Simulation summary

PBEsol predicts that WAu₂ (P6/mmm, no. 191) has an average volume per atom of 16.5 Å³/atom.
PET-OMAD-S (machine-learned potential) gives HfZr₂Zn₃ (I4/mmm, no. 139) (I4/mmm ordering, 56% unlike pairs) an average volume per atom of 17.7 Å³/atom.